Computed values

amorphous InGaZnO4 (cooled at 270 K/ps), Zn atom (bonded to 4 O; 3.24 Å from the defect) at interstitial H (charge -1; as a hydroxyl; nearest metals Zn at 2.5 Å, Ga at 2.6 Å, Zn at 2.6 Å, Ga at 2.8 Å and In at 2.8 Å) by HSE06 on r²SCAN geometries (remark: such values missed their lab check; a learned potential made the glass; it may ionize in a larger cell; metals trap two of the electrons, and in HSE06 such forms are almost never as stable as charge +1) => ⁶⁷Zn NMR quadrupolar coupling parameter C_Q -30.1 MHz